Simulation summary

We ran HISS on an N dangling bond (backed by two Ga and one Al) with added H near the interface of Si3N4 on the polar faces of Al0.25Ga0.75N (1.0 Å into the Al0.25Ga0.75N from interface 2, the N face, (000-1), of Al0.25Ga0.75N against Si3N4) (remark: one site in one model; shallow levels aren't counted; a lower structure may be missing; a form with H as a separate proton is probably lower) and found that its stable charge across the gap of Al0.25Ga0.75N is 0.00 e.